Computed values

La2TeO5 (space group P21/c)
functional: r2SCAN meta-GGA
elastic constant C11: 146 GPa
elastic constant C12: 80.1 GPa
elastic constant C13: 68.4 GPa
elastic constant C22: 159 GPa
elastic constant C23: 68.1 GPa
elastic constant C33: 167 GPa

YMg3Zn (space group P21/m)
functional: r2SCAN meta-GGA
elastic constant C44: 51.2 GPa
elastic constant C55: 36.5 GPa
elastic constant C66: 44.4 GPa
elastic constant C15: 1.3 GPa
elastic constant C25: -3.4 GPa
elastic constant C35: 2.1 GPa

MnCoS4 (space group P21/c)
functional: r2SCAN meta-GGA
elastic constant C11: 232 GPa
elastic constant C12: 38.9 GPa
elastic constant C13: 63.0 GPa
elastic constant C22: 225 GPa
elastic constant C23: 44.5 GPa
elastic constant C33: 208 GPa

C8H7CoN3OS2 (space group P-1)
functional: r2SCAN+rVV10
elastic constant C24: -0.7 GPa
elastic constant C25: 0.1 GPa
elastic constant C26: 5.0 GPa
elastic constant C34: -2.3 GPa
elastic constant C35: 5.0 GPa
elastic constant C36: -1.9 GPa

Y2ZnSnGe (space group Pmmn)
functional: r2SCAN meta-GGA
elastic constant C44: 37.8 GPa
elastic constant C55: 46.3 GPa
elastic constant C66: 52.7 GPa

PdMg3Y (space group P21/m)
functional: r2SCAN meta-GGA
elastic constant C11: 95.2 GPa
elastic constant C12: 29.7 GPa
elastic constant C13: 40.3 GPa
elastic constant C22: 101 GPa
elastic constant C23: 24.8 GPa
elastic constant C33: 102 GPa

IrF4 (space group Fdd2)
functional: r2SCAN meta-GGA
elastic constant C11: 88.6 GPa
elastic constant C12: 63.0 GPa
elastic constant C13: 25.5 GPa
elastic constant C22: 96.1 GPa
elastic constant C23: 30.5 GPa
elastic constant C33: 34.6 GPa

PdIrNi2 (space group P4/mmm)
functional: r2SCAN meta-GGA
elastic constant C11: 379 GPa
elastic constant C12: 150 GPa
elastic constant C13: 183 GPa
elastic constant C33: 289 GPa
elastic constant C44: 137 GPa
elastic constant C66: 87.0 GPa